Computed values

Al3CoLu2 (P6_3/mmc, hexagonal) by DFT (PBE) → energy of formation -0.50 eV/atom